selenium-substituted Zn<sub>0.67</sub>Mg<sub>0.33</sub>O in the wurtzite structure at an anion-site concentration of 2.08% (0 GPa, Zn<sub>32</sub>Mg<sub>16</sub>O<sub>47</sub>Se quasirandom supercell, single configuration, one polar domain) was studied in r²SCAN (remark: not checked against measurements), where its piezoelectric stress coefficient e<sub>33</sub> equals 1.42 C/m2, its piezoelectric stress coefficient e<sub>31</sub> equals -0.61 C/m2, its piezoelectric stress coefficient e<sub>15</sub> equals -0.45 C/m2 and its clamped-film piezoelectric coefficient e<sub>31</sub>,f equals -1.37 C/m2.
An O atom (bonded to C, and to Ru of the surface) of intact adsorbed tBuCOOH on (2×2)-O/Ru(0001) (0.25 ML, hcp hollow) (coverage = 0.99/nm2) was studied in PBEsol ΔSCF on r²SCAN+rVV10 geometries (remark: its lab check passed, but had no case like this), where its binding energy of the O 1s photoemission line (zero at the Fermi level, calibrated using one measured line) equals 532.08 eV.
Within r²SCAN+rVV10, m-ZrO<sub>2</sub> (P21/c) with Si on 12.5% of cation sites, layered dopant ordering in contiguous cation planes normal to the polar-phase c axis (fully relaxed Zr<sub>28</sub>Si<sub>4</sub>O<sub>64</sub> supercell) (remark: the monoclinic phase is strongly distorted) is found to have a β angle of 98.7 ° and a cell volume per cation of 34.25 Å^3.
a vacancy of O at the 180° domain wall on (10-10) in wurtzite ZnO (the zigzag inversion boundary IDB*, charge +2, one defect per 201 Å² of wall) was studied in HSE06 on r²SCAN+rVV10 geometries (remark: not checked against measurements; uncorrected for its images' field, which can attract the wall), where its binding energy of the defect to the domain wall, positive for attraction equals 0.251 eV and its defect energy offset between the two domains, magnitude equals 0.002 eV.
one Br-for-Si substitution 2.5 Å deep in tetragonal MoSi<sub>2</sub>(112) with Si termination was studied in RPBE on rescaled rev-vdW-DF2 geometries (remark: the same calculation in rev-vdW-DF2 missed its lab check on pure metals), where its formation energy of substitutional Br on the Si site relative to HBr(g) − 1/2 H<sub>2</sub>(g) and Si(s) equals 4.20 eV and its ΔE<sub>seg</sub> (this site minus the equivalent site at 4.4 Å depth) equals -0.11 eV.
CH adsorbed on Mo(321) (cell cross-section 1.11 nm^2) was studied in rev-vdW-DF2 (remark: the surface itself rearranges; at best metastable in rev-vdW-DF2), where its work function at a coverage of 11.7 per nm² equals 4.03 eV and its average Bader charge per adsorbate at a coverage of 11.7 nm⁻² equals -0.95 e.
Within HSE06 on r²SCAN geometries, an O atom (bonded to 2 In and 1 Ga; 3.40 Å from the defect) at an O vacancy (charge +2; the missing O was bonded to 2 In and 2 Zn; nearest metals Zn at 2.1 Å, In at 2.3 Å, In at 2.4 Å, Zn at 2.6 Å and Ga at 3.2 Å) in amorphous InGaZnO<sub>4</sub> (remark: such values missed their lab check; a learned potential made the glass) is found to have an electric quadrupole coupling constant C_Q of the O-17 nucleus of 5.01 MHz.
Within ωB97M-V/C-PCM//B3LYP-D4, the aqueous cleavage of the Si-O bond of SiF3-OAs(OH)2 (a cluster model of arsenic-doped oxide) by water (associative mechanism, in pure water, 3 extra water molecules treated explicitly) (remark: this method missed its lab check; in ωB97M-V/SMD it lies below a neighboring minimum, so is no barrier from that side) is found to have a G(TS2) − G(separated reactants) for H transfer at 25 °C of 10.3 kJ mol⁻¹ and a G<sub>rel</sub> of the 3rd TS (H transfer, T = 25 °C, zero at separated reactants) of 26.0 kJ mol⁻¹.
Within ωB97M-V//ωB97X-D3(BJ), the gas-phase dissociation Ru(allyl)(CO)3⁺ → Ru(allyl)(CO)2 + CO⁺ (remark: not checked against measurements) is found to have an E<sub>diss</sub> at 0 K of 8.57 eV.
Mn at the coincidence interface of Cu(111) with Ta-terminated WC-type TaN(0001) (one solute atom per 0.66 nm², matched at 4:3 surface cells, rotated by 30°, TaN strained by -0.6% and -0.6%) was studied in RPBE (remark: the same calculation in r2SCAN missed its lab check; an idealized interface, with no sites tried inside the TaN; the conductor would break within itself first), where its Rice-Wang change in work of separation per solute atom, solute on the Cu fracture surface (negative if embrittling) equals 0.13 eV.
A Zn atom (neighbours O at 1.87, 1.90, 1.96 and 2.28 Å; nearest metal Zn at 3.01 Å; 2.19 Å from the defect) at an O vacancy (charge +2; the missing O was bonded to 1 In, 1 Ga and 1 Zn; nearest metals Zn at 2.2 Å, In at 2.2 Å, Ga at 2.3 Å, Zn at 3.3 Å and In at 3.4 Å) in a-In–Ga–Zn–O with cation ratio In:Ga:Zn = 4:2:3 was studied in r²SCAN (remark: not checked against measurements; a learned potential made the glass; without the cell's charged background, about 0.2 eV higher per unit of positive charge; with the core hole its sign may differ), where its Zn 1s binding energy shift without final-state effects, relative to the Zn average in the defect-free film equals 0.33 eV and its Zn 1s BE shift (initial state only, same atom, defective minus pristine) equals 0.72 eV.
Within PBE0-D3(BJ) on r²SCAN+rVV10 geometries, the reaction Si-C + HCl → Si-Cl + H-C of one molecule with one Si-C bond in amorphous hydrogenated silicon carbonitride (a-SiCN:H) containing 39 at.% hydrogen (Si<sub>36</sub>N<sub>22</sub>C<sub>28</sub>H<sub>54</sub> model) (arithmetic mean across 2 typical bonds) (remark: barely checked against measurements; the glass is a bond-switching model; probably about 0.2 eV too low, to judge by coupled cluster on molecules; many such bonds gave no path; the molecule may have easier ways to react) is found to have a transition state energy E<sub>TS</sub> (referenced to the free gas and pristine glass) of 1.91 eV and a transition-state energy above the molecule's lowest state beside the bond of 2.21 eV.
Within HSE, an O atom (bonded to 1 H at 1.01 Å, 1 Zn at 2.02 Å and 2 In at 2.12 to 2.41 Å; bonded to the added H; 6.6 Å into the amorphous In3GaZn2O8 from the interface) at Sn on In's site with added H (charge +2; 7.1 Å into the amorphous In3GaZn2O8 from the interface) in a stack of amorphous Al2O3 on amorphous In3GaZn2O8 (remark: one small model of the interface) is found to have an IAO-derived net atomic charge q(O) in the ground state of -0.86 e.
Y substituting for Al at the (01-12) twin boundary in corundum Al2O3 (in charge state 0, with 0.98 nm² of boundary area per solute atom) was studied in r²SCAN (remark: not checked against measurements), where its solute-induced change in the work of separation per solute atom in the Rice-Wang model, lowest-energy site on either fracture surface (negative = embrittling) equals -1.26 eV, its ΔW<sub>sep</sub> (solute at its lowest-energy fracture-surface site) equals -0.21 J/m² and its energy to transfer the solute from a substitutional site in bulk Al<sub>2</sub>O<sub>3</sub> to its most stable site on either fracture surface equals -2.51 eV.
Within r²SCAN+rVV10 with PBEsol's Born charges and ε∞, a rutile-type TiO<sub>2</sub>–ZrO<sub>2</sub> superlattice with (001) interfaces (1 and 1 cation planes in turn, stress-free, space group Cmc21, the ideal rutile cell's axes a ≤ b, single domain at 0 K and fixed strain) (remark: this method missed its lab check; the cell is polar, so this may be a frozen ferroelectric's response; undoped rutile TiO2 comes out much too soft) is found to have a mean out-of-plane relative permittivity over a field sweep of ±1 MV cm⁻¹ of 47.8, a polarization induced by 1 MV/cm (normal to the layers, in the stiffer sense) of 4.01 μC/cm², an energy density stored at 1 MV/cm (normal to the layers, in the stiffer sense) of 2.01 J/cm³, a polarization induced by 1 MV/cm (normal to the layers, in the softer sense) of 4.28 μC/cm² and an energy density stored at 1 MV/cm (normal to the layers, in the softer sense) of 1.54 J/cm³.
Within r²SCAN+rVV10, a trivalent silicon defect bonded to three oxygen atoms near the interface of SiO<sub>2</sub> on the polar faces of 4H-SiC (4.6 Å into the amorphous SiO2 from interface 1, the Si face, (0001), of 4H-SiC against SiO2, total charge 0, reaction: Si-Cl + H2O → Si-OH + HCl) (remark: one path at one site in one model; an end point may not be fully relaxed; the path dips below its end; the products have a lower arrangement; not checked against measurements) is found to have a final-state energy E<sub>FS</sub> measured from the neutral passivated site and gas-phase H<sub>2</sub>O at infinite separation of -0.40 eV.
Within ωB97M-V//ωB97X-D3(BJ), gaseous Fe(CO)3(CNMe) (name: tricarbonyl(methyl isocyanide)iron) (remark: a ground state's spin is unsure) is found to have a spin multiplicity of the lowest electronic state of 3.
Within B2GP-PLYP-D3(BJ)//ωB97X-D3(BJ), dissociative electron attachment to gas-phase Ge(SH)<sub>2</sub> forming SH⁻ and Ge(SH) (remark: not checked against measurements) is found to have a thermochemical onset at 0 K of 1.09 eV.
Within r²SCAN ΔSCF on r²SCAN+rVV10 geometries, an F atom (in C2F3O2; bonded to C; one of 2 alike) of reacted CF3COOH (split into C2F3O2 (on Zr) and H (on O)) on hydroxylated (-111) face of monoclinic-phase ZrO<sub>2</sub> bearing 4.5 bridging OH groups per square nanometer (coverage = 0.75/nm2) (remark: not checked against measurements; other products may be lower) is found to have an E<sub>B</sub>(F 1s) − E<sub>B</sub>(F 1s, F bonded to C in CF<sub>3</sub>COOH gas) of -1.05 eV, an initial-state component of the F 1s binding energy shift with respect to F bound to C in gaseous CF<sub>3</sub>COOH of 0.02 eV and a final-state effect on the F 1s core-electron binding energy shift from F bonded to C in gaseous CF<sub>3</sub>COOH of -1.07 eV.
Within transition-state theory on ωB97M-V//PBE0-D3(BJ), the gas-phase reaction La(OiPr)3 + H2O → La(OH)(OiPr)2 + iPrOH (remark: not checked against measurements; the saddle lies below the separated products; the reactants first form a complex; the barrier from the reactants' complex may be much higher; at the collision or kT/h limit) is found to have a log10 of the reaction frequency per molecule (s⁻¹) in 100 Pa of co-reactant at 400 °C of 6.9.
Within transition-state theory on r²SCAN+rVV10, the reaction Ge2H6(g) → Ge2H5* + H* (dissociative adsorption) at two neighbouring rebonded atoms at a step's foot (bare Si and bare Si) on stepped Si(001)-(2×1) with rebonded SB steps, H-terminated except at the reaction site (periodic surface cell, 4.73 nm²) (remark: this method missed its lab check on barriers; the saddle may be that of another motion) is found to have a log10 of the reaction rate per free site in s⁻¹ from the gas at 1 Torr and 400 °C of 3.8, a log10 of the reaction rate per free site in s⁻¹ from the gas at 1 Torr and 600 °C of 3.3, a log10 of the reaction rate per free site in s⁻¹ from the gas at 1 Torr and 800 °C of 3.1, a log10 of the reaction rate per free site in s⁻¹ from the gas at 1 Torr and 1000 °C of 2.9, a log10 of the rate constant in s⁻¹ from the adsorbed state at 400 °C of 11.9 and a log10 of the rate constant in s⁻¹ from the adsorbed state at 600 °C of 11.9.
the reaction TiH(N(CH3)2)2Cl* → Ti(N(CH3)2)2Cl* + H* on Al-terminated Al3Ti(110) was studied in r²SCAN+rVV10//rev-vdW-DF2 (remark: this method puts whole depositions too far uphill), where its reaction energy with each species adsorbed separately equals 0.29 eV.
an added oxygen atom in amorphous W<sub>2</sub>N (single-cell value, topmost saddle of the optimal percolation path, neighbors W (1.96 Å), W (2.03 Å), W (2.05 Å)) was studied in r²SCAN (remark: a learned potential made the glass), where its atoms-in-molecules (AIM) net charge on the O atom equals -1.14 e, its estimated partial volume per O atom equals 4.7 Å^3 and its maximum host-atom displacement d<sub>max</sub> (found for tungsten) equals 0.52 Å.
the gas-phase dissociation SeMe(iPr)⁻ (in loosely held pieces) → SeMe⁻ + iPr was studied in ωB97M-V//ωB97X-D3(BJ) (remark: not checked against measurements; the ion is at best metastable), where its E<sub>diss</sub> at 0 K equals 0.24 eV.